Simulation summary

G₀W₀@r²SCAN + r²SCAN+rVV10 relaxation energies gives Ag at an interstitial site in stibnite Sb₂S₃ (remark: a lower state may be missing; less sure for a partly filled d or f shell; not converged with the cell's size; not checked against measurements) a trap level Et − Ev (+1/−1) of 1.38 eV.
r2SCAN predicts that an added Ag atom in a-Al₃O₃N (q = +2, average of the lowest-energy sites of the cells) (remark: a learned potential made the glass; charge or spin leaves the guest in some cells) has a net Bader charge of Ag of 0.56 e and a total spin moment M_tot of 1 Bohr magnetons.
PBE0-D3(BJ)/SMD//B3LYP-D4 gives the aqueous cleavage of the Si-Si bond of Si(SiH3)(OH)2-SiH3 (a cluster model of silicon) by OH⁻ (no further explicit waters, etchant at 1 mol/L, associative path) (remark: this method missed its lab check; with so few waters the separated reactants lie too high, so the etchant seems too reactive) a ΔG(separated reactants → reactant complex) at 25 °C of -60.5 kJ/mol, a ΔG‡(TS1) vs. separated reactants (Si–O formation, 25 °C) of -1.9 kJ/mol, a free energy of intermediate 1 (adduct) at 25 °C with respect to the separated reactants of -42.8 kJ/mol, a ΔG(TS2, Si–Si cleavage) vs. separated reactants at 25 °C of -42.1 kJ/mol, a ΔG(IM2) relative to isolated reactants (bond cleaved, new group on central atom, T = 25 °C) of -73.1 kJ/mol and a G_rel of the 3rd TS (H transfer, T = 25 °C, zero at separated reactants) of -70.2 kJ/mol.
HSE06 on r²SCAN geometries predicts that an In atom (bonded to 6 O; to 5 O without the defect; 3.02 Å from the defect) at interstitial H (charge +1; as a hydroxyl; nearest metals In at 2.6 Å, Zn at 2.7 Å, In at 2.7 Å, Ga at 2.7 Å and In at 3.0 Å) in amorphous In-Ga-Zn oxide (In:Ga:Zn = 2:1:2) (remark: such values missed their lab check, which had only other elements; a learned potential made the glass) has a ¹¹⁵In nuclear quadrupole coupling constant (C_Q) of -356 MHz.
LDA predicts that sphalerite-type AlN with In and Gd occupying 16.7% and 16.7% of the cation sublattice, respectively (stress-free, Al₃₂In₈Gd₈N₄₈ SQS supercell, one configuration) (remark: the same calculation in HSE06 missed its lab check; 4f levels left out) has a theoretical energy gap (counting any defect levels) of 2.2 eV.
rev-vdW-DF2//r²SCAN+rVV10 predicts that F-substituted SrO-terminated tetragonal SrTiO₃(001), initially bare, with 0.8 O per nm² each swapped for 2 F (1.21 nm² supercell) has a modification-induced vacuum level shift, measured against the potential deep inside the slab of 0.59 eV.
BEEF-vdW on rev-vdW-DF2 geometries gives an ordered monolayer of the phosphonic acid C6H7O3P (R-PO(OH)2 → RPO3H* + ½ H2, R = phenyl) on bare W₂N(001) crystallizing in the tetragonal β-Mo₂N type (surface density 3.64 molecules per nm², 2 in each cell) (remark: this kind of calculation missed its lab check; such changes were mostly too negative) a work function change upon coating of -1.56 eV.
r²SCAN+rVV10 predicts that one Ar atom in amorphous HfAl2O5 (at one cell's bottleneck, in a ring of 4 Al, 1 Hf and 5 O atoms, centred 0.97 Å from the nearest atom of the undisturbed glass, closest contact Ar to Al 2.41 Å) (remark: a learned potential made the glass; bonds of the glass change; a lower path may be missing) has a hop length d over the migration barrier of 3.7 angstrom, a largest net atomic displacement in the glass network on barrier crossing of 1.3 angstrom, a barrier height of that single hop above the higher of its two minima, at coarser numerical settings of 0.47 eV and a migration energy Em for that individual jump from its deeper side, computed with coarser settings of 1.88 eV.
DD-PBE0 on HSE06 geometries predicts that C on O's site next to interstitial Cu in monoclinic HfO2 (P21/c) (charge 0, spin 1/2, on the O site with 4 Hf at a mean 2.20 Å, about C1 symmetry, nucleus: O with 1 Cu at 1.98 Å and 3 Hf at 2.11 to 2.20 Å, 3.04 Å from the atom with the most spin) has a ¹⁷O Fermi contact term of -4.63 MHz, a ¹⁷O dipolar hyperfine coupling T (A∥ = a_iso + 2T) of -3.56 MHz, an e²qQ/h for ¹⁷O of -1.82 MHz and an atomic spin population (Voronoi partitioning) of 0.018 electrons.
r²SCAN+rVV10//rev-vdW-DF2 predicts that adsorbed NH₂NH on Ir(211) with preadsorbed NH at 9.1 per nm² (supercell area of 1.09 nm²) (remark: the same calculation in rev-vdW-DF2 missed its lab check on clean surfaces; the layer rearranges into a higher form than its reference, and a lower one may exist) has an E_form using NH₃ gas and H₂ gas as references of 1.31 eV and a shift in adsorption energy vs. the clean surface (positive if weaker) of 1.32 eV.
r²SCAN on HSE06 geometries gives a defect pair of a Be-for-Si substitution and a Ge-for-Si substitution in 4H-SiC (4H polytype, charge -1, spin 1/2, on the hexagonal site of Si and the hexagonal site of Si, about C1 symmetry, nucleus: Si with 4 C at 1.86 to 1.90 Å, 1.86 Å from the atom with the most spin) an atomic spin population (Voronoi partitioning) of 0.004 electrons.
binary-encounter-Bethe (BEB) theory on G0W0 levels//ωB97X-D3(BJ) predicts that gaseous Mo(PhEt)2 (name: bis(ethylbenzene)molybdenum) (remark: not checked against measurements) has an electron-impact total ionization cross section (TICS) at 50 eV of 50.2 Å², an electron-impact total ionization cross section (TICS) at 70 eV of 51.7 Å², an electron-impact total ionization cross section (TICS) at 100 eV of 49.3 Å², an electron-impact total ionization cross section (TICS) at 200 eV of 38.2 Å², an electron-impact total ionization cross section (TICS) at 500 eV of 22.0 Å² and an electron-impact total ionization cross section (TICS) at 1000 eV of 13.3 Å².